Computed values

- MgYScHfO6 (R3): HSE06+BSE binding energy of the lowest direct exciton 1.067 eV, energy of the lowest bright exciton 5.360 eV, refractive index at 589 nm with excitons 2.084
- trigonal Cd2BaO3 (P-3m1, #164): PBEsol volume 15 Å³ per atom
- triclinic Al4SeS3Cl4 (P1, #1): revTPSS (remark: doubtful) mean electron mass 0.51 electron masses
- cubic GaNbO4 (gallium niobate) (F-43m, #216), using the AlNbO4 cell parameters: HSE06 computed smallest direct gap 6.699 eV
- rhombohedral ZnCd3HgTe5 (R3m, #160): PBEsol lowest optical phonon at the zone centre (negative if imaginary) 18.29 cm⁻¹, mean lattice thermal conductivity at 300 K 2.187 W/(m K), lattice thermal conductivity across the c axis at 300 K 2.463 W/(m K), mean lattice thermal conductivity at 300 K with a single isotope of each element 2.211 W/(m K)
- trigonal In2Se (indium(I) selenide) (P-3m1, #164): LDA density of states within about 0.2 eV of the Fermi level 0.299 states/eV per atom, mean Fermi velocity 8.982 10⁵ m/s
- chalcopyrite zinc silicon phosphide, [110] axis strained uniaxially by -1%: AM05 energy relative to the unstrained cell 0.884 meV/atom, uniaxial stress, positive in tension -1.448 GPa
- rhombohedral Al4PAs2Sb (R3m, #160): r2SCAN hole mass (harmonic mean over directions) 0.284 m_e
- rhombohedral Sn4NiPd (R-3m, #166): r2SCAN (remark: without LO-TO splitting) top optical phonon 167 cm⁻¹
- monoclinic Ga2In3P2Sb3 (C2, #5): PBEsol elastic Debye temperature 254.0 K
- tetragonal AlIr2Sr2Si (P4mm, #99), biaxially strained by -1.5% in the (001) plane: SCAN computed band gap 0.0 eV
- hexagonal AlAuHf (P6_3/mmc, #194): PBEsol density of states within about 0.2 eV of the Fermi level 0.797 states/eV per atom, energy relative to the F-43m structure -26.62 meV/atom
- tetragonal Zr2Hf2O (P4/mmm, #123): BEEF-vdW volume 19 Å³ per atom
- monoclinic MgOCl (C2/m, #12): r²SCAN+rVV10 (remark: doubtful) mean electron mass 0.77 electron masses
- orthorhombic Bi3YO4Se2 (Amm2, #38), +1% biaxial strain parallel to (001), zero out-of-plane strain: r2SCAN (remark: without LO-TO splitting) top optical phonon 510 cm⁻¹
- monoclinic MgSrBaB2S6 (Cm, #8), +2% biaxial strain parallel to (100), zero out-of-plane strain: r2SCAN lowest optical phonon at the zone centre (negative if imaginary) -54.60 cm⁻¹, mean electronic relative permittivity 4.568, long-wavelength refractive index (mean over directions) 2.137